First-principles data

formula; symmetry; theory; result
C16H12Cd3N2O16; P-1; r2SCAN+rVV10; "C44 27.6 GPa; C55 7.5 GPa; C66 11.2 GPa; C14 2.3 GPa; C15 -2.1 GPa; C16 0.3 GPa"
Li4Pt3O8; R-3m; r2SCAN; "energy above the convex hull 40 meV atom⁻¹; crystal binding energy relative to isolated atoms 4.36 eV/atom; crystal density 7.76 g/cm3; ΔH_f (incl. SOC) -1.304 eV/atom"
Sr(OH)2 (strontium dihydroxide); Pnma; r2SCAN; "O 2p orbital occupancy per atom 5.2; barycentre of the filled part of the O 2p band referenced to the valence band edge E_v -1.56 eV; H 1s orbital occupancy per atom 0.3; barycentre of the filled part of the H 1s band referenced to the valence band edge E_v -4.45 eV"
YCr2Fe10; Immm; r2SCAN; "PDOS(E_F) of yttrium 4d orbitals per eV per atom of Y 0.26; PDOS(E_F) of chromium 3d orbitals per eV per atom of Cr 0.62; PDOS(E_F) of iron 3d orbitals per eV per atom of Fe 0.38"
NaFeVSe3; P2_1/m; r2SCAN; "site-resolved magnetic moment (Fe) 3.18 μ_B; site-resolved magnetic moment (V) -1.73 μ_B"
WFeSi; F-43m; r2SCAN; E_form -0.16 eV/atom
BaMgS2; P21/c; HSE06; "theoretical minimum vertical gap between the valence and conduction bands 3.33 eV; theoretical fundamental gap including spin–orbit effects 3.24 eV"
C11H10N4O3; P-1; r2SCAN+rVV10; E_form -0.23 eV/atom